Computed values

Cs2LiVO4 in Cmc21 by PBE+U (remark: doubtful) -> electron effective mass m* 3.76 mₑ
MgZnPI in P3m1 by DFT-PBE -> electron effective mass m* 0.20 mₑ
YAlN2 in P3m1 by PBE+D2 -> electron effective mass m* 0.25 mₑ
Sn3GeO8 in C2/m, ε_biax = +3% in the (010) plane by DFT (LDA) -> electron effective mass m* 0.15 mₑ
2H-GaP, uniaxial [1-100] strain of +1% by PW91 -> electron effective mass m* 0.18 mₑ [experimental value: GaP (F-43m): electron mass 0.25 m_e (n-type, cyclotron mass, B along [100], pulsed-field cyclotron resonance)]
InGa3Al2N6 in P3m1, ε_biax = +0.75% in the (0001) plane by DFT-PBE -> electron effective mass m* 0.18 mₑ
MgLaYO4 in I4mm, on the lattice of MgLaScO4 by DFT-PBEsol -> electron effective mass m* 0.52 mₑ
Ge3Sn3N8 in C2 by DFT-PBEsol -> electron effective mass m* 0.12 mₑ
HfSnSi2O8 in I-4m2 by DFT (LDA) -> electron effective mass m* 0.41 mₑ
Cd5HgS5Se in P3m1 by DFT-PBEsol -> electron effective mass m* 0.07 mₑ
Sn3GeSi2N8 in Pm, ε_biax = +0.8% in the (010) plane by DFT-PBE -> electron effective mass m* 0.22 mₑ
In2Ge2O7 in Fd-3m, ε_biax = +1% in the (110) plane by DFT-r2SCAN -> electron effective mass m* 0.22 mₑ
PbZnTe2 in R3m by DFT-PBEsol -> electron effective mass m* 0.38 mₑ
YGe2SbTe5 in P3m1, at 2 GPa by DFT-PBE -> electron effective mass m* 0.37 mₑ
Cd8SSeTe6 in Pmm2 by DFT-PBE -> electron effective mass m* 0.05 mₑ
YInGa4Al2N8 in Pm, uniaxial [100] strain of -1.2% by DFT (LDA) -> electron effective mass m* 0.20 mₑ